DFT (PBEsol) predicts that monoclinic ordered InP0.8Sb0.2 in #8 (under uniaxial strain of +2% in the [100] direction) (remark: without LO-TO splitting) has a highest zone-center phonon frequency of 319 cm-1.
hybrid DFT (HSE06) predicts that tetragonal Sc2RuPt in #123 (+3% biaxial strain parallel to (100), zero out-of-plane strain) (remark: without LO-TO splitting) has a highest zone-center phonon frequency of 317 cm-1.
DFT (PBEsol) gives tetragonal Cu2InGaTe4 in #121 (+1.5% biaxial strain parallel to (001), zero out-of-plane strain) (remark: without LO-TO splitting) a highest zone-center phonon frequency of 203 cm-1.
DFT (r2SCAN) predicts that monoclinic HfMoGe4 in #12 (cell parameters taken from NbMoGe4) (remark: without LO-TO splitting) has a highest zone-center phonon frequency of 242 cm-1.